Calculated properties

| formula | symmetry | case | method | remark | result |
|---|---|---|---|---|---|
| gas-phase reaction AlH2(OMe) → AlH2 + OMe | - | - | PBE0-D3(BJ) | not checked against measurements | bond dissociation enthalpy at 298 K 452.3 kJ/mol; entropy of reaction, ΔS_rxn (T = 298 K, P = 1 bar) 152 J/(mol K) |
| abstraction reaction SiH(CH₃)₃ + OH → SiH(CH₂)(CH₃)₂ + H₂O in the gas phase | - | - | PW6B95-D3(BJ)//ωB97X-D3(BJ) | the same calculation in ωB97M-V missed its lab check on activation energies | enthalpy of activation at 298 K (doublet pathway, from separated reactants) -9.2 kJ/mol |
| Mn-doped polar orthorhombic ZrO₂ (Pca2₁) with Mn on 9.38% of cation sites and charge-compensating vacancies on 4.69% of O sites | - | σ = 0, Zr₂₉Mn₃O₆₁ SQS (one configuration), monodomain, direction 1 = longest axis, direction 3 = +P defined from the fluorite structure | DFT (LDA) | not checked against measurements; a more distorted form of the stress-free polar phase is lower | elastic constant C11 307 GPa; elastic constant C22 366 GPa; elastic constant C33 349 GPa; elastic constant C23 128 GPa; elastic constant C13 104 GPa; elastic constant C12 137 GPa |
| amorphous indium-zinc oxide (1:1 In:Zn) | - | Zn atom (bonded to 4 O at 1.95 to 2.01 Å), pristine structure from quench run 2 | HSE06 on r2SCAN geometries | such values missed their lab check; a learned potential made the glass | nuclear quadrupole coupling constant C_Q of ⁶⁷Zn 33.7 MHz |
| amorphous SiO₂ surface with 4.1 OH groups per nm² | - | band of the O-H stretch of hydrogen-bonded OH bonded to Si (one mode per cell) at the reacting site before the step O-H* + O-Hf(NEtMe)3* → (O)2Hf(NEtMe)2* + HNEtMe (earlier: Hf(NEtMe)4 binds at O-H and loses NEtMe as HNEtMe), 1.5 nm² surface cell | rev-vdW-DF2 | one small patch, and a learned potential made the glass | ⟨d⟩ of the stretching bonds 1.006 angstrom |
| Si(100)-(2×1) with the dangling bond of every dimer atom saturated by one F | - | C atom (in CH3; bonded to 3 H, and to Si of the surface) of reacted GaMe3 (split into C2H6Ga (on Si) and CH3 (on Si)), coverage 0.85 × 10¹⁴ cm⁻² | HSE06 ΔSCF on r2SCAN+rVV10 geometries | its lab check passed, but had no case like this; other products may be lower | C 1s binding energy (referenced to the vacuum level of the adsorbate-free surface, calibrated to one measured line) 289.71 eV |
| amorphous indium-zinc oxide (1:5 In:Zn) | - | Zn atom (bonded to 4 O; 3.21 Å from the defect) at interstitial H (charge -1; as a hydroxyl; nearest metals Zn at 2.3 Å, Zn at 2.3 Å, Zn at 2.6 Å, Zn at 2.7 Å and Zn at 2.9 Å) | DFT-r2SCAN | such values missed their lab check; a learned potential made the glass; it may ionize in a larger cell; metals trap two of the electrons, and in HSE06 such forms are almost never as stable as charge +1 | nuclear quadrupole coupling constant C_Q of ⁶⁷Zn 15.7 MHz; asymmetry parameter η of the electric field gradient tensor 0.59 |
| HCOOH adsorbed on hydroxylated bixbyite Y2O3(111), with 3.1 bridging OH per nm² | - | coverage 0.52 per nm², reacted: split into CHO2 (on Y) and H (on O), 1 O-H bond opened | RPBE-D3//r2SCAN+rVV10 | not checked against measurements; other products may be lower | E_ads for reactive adsorption from the gas phase (negative if exothermic) -2.27 eV |
| a 6-atom Rh cluster on monolayer 1T-PtSe2 | - | lowest form found, unreacted with the surface | rev-vdW-DF2 | the same calculation in r2SCAN+rVV10 missed its lab check; rests on an intact structure that is metastable against reacting with the surface | energy gain per atom on clustering of isolated adatoms (positive if clustering is favourable) 0.83 eV; detachment energy of one atom to an isolated adatom 1.30 eV; E/atom above the bulk metal 1.90 eV; E_bind per atom, free-atom reference (positive = stable) 4.21 eV; energy to split into supported clusters of 3 and 3 atoms 2.39 eV |
| wurtzite GaN | P63mc | interstitial Ti, charge +3, spin 1/2, about Cs symmetry, nucleus: Ga with 4 N at 1.91 to 2.01 Å, 2.81 Å from the atom with the most spin | r2SCAN on HSE06 geometries | - | nuclear quadrupole coupling constant (NQCC) of gallium-69 24.4 MHz; atomic spin population (Voronoi partitioning) 0.006 electrons |
| bare Cu(111) surface | - | reaction Si(nPr)(OMe)3 → C6H15O3Si* + H* (by C-H scission; Si(nPr)(OMe)3 = trimethoxy(propyl)silane), surface cell area 1.48 nm² | RPBE//r2SCAN+rVV10 | r2SCAN+rVV10 missed its lab check on barriers | reaction barrier from the adsorbed state 1.78 eV; transition-state energy referenced to the reactants at infinite separation 2.54 eV |
| the reaction SiF3* → SiF2* + F* on Rh(211) | - | - | harmonic transition-state theory on optB88-vdW//rev-vdW-DF2 | the same calculation in rev-vdW-DF2 missed its lab check on barriers | decadic logarithm of the forward rate coefficient in s⁻¹ at 200 °C 4.0; decadic logarithm of the forward rate coefficient in s⁻¹ at 300 °C 5.6; decadic logarithm of the forward rate coefficient in s⁻¹ at 400 °C 6.6; log10 of the reverse rate constant in s⁻¹ at 300 °C, per site at unit coverages 8.9 |
| O-terminated TiN(111) (1 ML of O on the sites of the next N layer, with H on one third of the O atoms) | - | Br atom (bonded to Hf; accepting an H bond from O; one of 4 alike) of intact adsorbed HfBr4, coverage 1.08 × 10¹⁴ cm⁻² | PBEsol ΔSCF on r2SCAN+rVV10 geometries | its lab check passed, but had no case like this; an idealized termination | binding energy of the Br 3d5/2 photoemission line (zero at the Fermi level, calibrated using one measured line) 68.99 eV |
| 4H-carborundum | - | silver-on-silicon substitution, lowest-energy structure taken separately for each charge | DFT-r2SCAN | the spin is unsure; not checked against measurements | ΔV_rel (q = -1, EF = EV) 9.2 Å^3; relaxation volume in charge state -1 with the Fermi level at the conduction band minimum 8.9 Å^3; biaxial strain coefficient of the formation energy ((001) plane, tensile strain positive) in charge state -1, Fermi energy at the valence-band maximum -135 meV/%; dE_f/dε (uniaxial stress ∥ [100], tensile ε > 0, q = -1, EF = E_VBM) -54 meV/% |
| gas-phase dissociative electron attachment e⁻ + HfI(NMe2)2 → Hf(NMe2)2 + I⁻ | - | - | r2SCAN-D4//ωB97X-D3(BJ) | not checked against measurements | minimum energy thermochemically required for the reaction at 0 K 1.12 eV |
| AlTi₂C | P6₃/mmc | Hᵢ diffusion, tunneling neglected, direction not specified | r2SCAN + harmonic transition-state theory | not checked against measurements | diffusion isotope effect DD/DH (T = 100 °C) 0.63; diffusion isotope effect DD/DH (T = 400 °C) 0.73; diffusion isotope effect DD/DH (T = 800 °C) 0.73 |
| h-BN-like Ga₀.₇₅Sc₀.₂₅N with 12.5% Y substitution on the cation sublattice, layers constrained to be planar | - | no applied stress, one SQS realization with cell contents Ga₃₀Sc₁₂Y₆N₄₈ | DFT-r2SCAN | not checked against measurements | total energy relative to the wurtzite structure 197.9 meV per formula unit |
| dissociation of adsorbed cyclo[CH₂CHCHCHCHCH] into adsorbed C₆H₆ and H on the Ru(101̄1) surface | - | - | optB88-vdW//rev-vdW-DF2 | the same calculation in rev-vdW-DF2 missed its lab check; the saddle is mainly another motion than the bond's breaking | activation barrier relative to the adsorbed reactant 0.37 eV |
| NH₂- and NH-covered beta-phase Si₃N₄(0001) (6.0 and 6.0 per nm², respectively) | - | surface N atom (bonded to 2 Si, and to Si of the adsorbate; 1.4 Å below the adsorbate-free surface's top heavy atom) beside the adsorbed product of the step N-H* + N-Si(SiCl3)Cl2* → (N)2Si(SiCl3)Cl* + HCl (earlier: Si2Cl6 binds at N-H and loses Cl as HCl; SiCl3 = trichlorosilyl), coverage 0.67 × 10¹⁴ cm⁻² | HSE06 ΔSCF on r2SCAN+rVV10 geometries | its lab check passed, but had no case like this; the product may have lower forms | N 1s binding energy (referenced to the vacuum level of the adsorbate-free surface, calibrated to one measured line) 401.10 eV; N 1s binding energy shift relative to the substrate peak 0.66 eV |
| H at an interstitial site in amorphous Ga-Zn oxide (Ga:Zn = 1:1 at. ratio) | - | charge +1, hydroxyl O bonded to Ga at 1.98 Å and Zn at 1.98 and 2.00 Å, next O at 1.53 Å from H | DFT-r2SCAN | a learned potential made the glass; this method's wavenumbers just missed their lab check | harmonic O–H stretch wavenumber 2680 1/cm; d(O–H) 1.019 angstrom; net charge on H by Bader partitioning 0.62 e |
| the gas-phase dissociative electron attachment e⁻ + Cu(acac)(NCMe) → Cu(acac)⁻ + MeCN | - | NCMe: acetonitrile, acac: acetylacetonato | r2SCAN-D4//ωB97X-D3(BJ) | not checked against measurements | minimum energy thermochemically required for the reaction at 0 K 0.96 eV |
| gaseous Zr(NMe2)3(NSi2H6) | - | NSi2H6: disilylamido | PBE0-D3(BJ) | - | shortest center-to-ligand Zr-N distance 2.029 angstrom; longest Zr–N coordination distance at the Zr center 2.117 angstrom; q_IAO of the central Zr 1.39 e; q(Zr) of the central atom from Bader analysis 2.39 e |
| single interstitial Co atom in a-Si₂N₂O | - | q = 0, ensemble mean over amorphous models, lowest-energy site in each | DFT-r2SCAN | a learned potential made the glass; the guest binds to a flaw of the glass in some cells | electrons lost by Co according to Bader charge analysis 0.17 e; spin moment of the whole cell (N↑ − N↓) 1.7 Bohr magnetons |
| OH-terminated amorphous HfO₂ (6.7 OH nm⁻²) | - | reaction O-H* + Ru(tmm)(CO)3 → O-Ru(CO)3(tmm·H)* (Ru(tmm)(CO)3 = tricarbonyl(trimethylenemethane)ruthenium) at a full inhibitor layer of butanethiol (bound by BuSH + OH* → C4H9S* + H2O; 3.3 per nm²), surface cell area 1.19 nm², p = 10 Pa | transition-state theory on optB88-vdW//r2SCAN+rVV10 | not checked against measurements; from a constrained structure, not a true saddle; one patch of a glass that a learned potential made; the product can fall back, so it assumes a further step that takes 1 s; the true top may be higher; with estimated vibrations | log10 of the net turnover frequency in s⁻¹ at 150 °C, neglecting competing reactions -23.2; log10 of the net turnover frequency in s⁻¹ at 250 °C, neglecting competing reactions -21.5; log10 of the net turnover frequency in s⁻¹ at 350 °C, neglecting competing reactions -20.4 |